Calculated properties

Formula	Space group	System	Theory	Result
ZnMo<sub>2</sub>O<sub>7</sub>	R-3	-	r2SCAN	volume 18.4 Å³ per atom
Cr2Ge	Cmcm	-	r2SCAN	density 6.40 g/cm³; cohesive energy 3.59 eV/atom; states at Fermi level 0.356 per eV per atom
Pt<sub>2</sub>ScInTe<sub>5</sub>	R-3m	-	r2SCAN+rVV10	density 8.23 g/cm³; energy above competing phases 46 meV/atom; cohesive energy 4.21 eV/atom; states at Fermi level 0.25 per eV per atom
RuAu<sub>3</sub>P<sub>3</sub>	P-31m	-	r2SCAN+rVV10	density 11.56 g/cm³; energy above competing phases 264 meV/atom; cohesive energy 4.20 eV/atom; states at Fermi level 0.36 per eV per atom
InHfSbS<sub>5</sub>	Cm	-	r2SCAN+rVV10	formation energy -0.94 eV per atom
La3Rh2Pt	P63/mcm	-	r2SCAN	volume 25.4 Å³ per atom
Cu2P2O7	P-1	-	HSE06	computed least direct gap 4.03 eV
Zn<sub>3</sub>In<sub>2</sub>O<sub>4</sub>	R3m	-	r2SCAN	density 6.26 g/cm³; energy above competing phases 80 meV/atom; cohesive energy 3.64 eV/atom; states at Fermi level 0.08 per eV per atom
Li<sub>4</sub>Al<sub>3</sub>H<sub>3</sub>	R-3m	no spin	r2SCAN+rVV10	volume 11.3 Å³ per atom
Fr2Te	P63/mmc	-	r2SCAN+rVV10	computed band gap 1.77 eV
La<sub>6</sub>Cu<sub>5</sub>GaAl<sub>18</sub>	P4mm	-	r2SCAN	shear modulus 56 GPa; Young's modulus 137 GPa
CdBe<sub>2</sub>O<sub>3</sub>	C2/c	-	r2SCAN	volume 9.1 Å³ per atom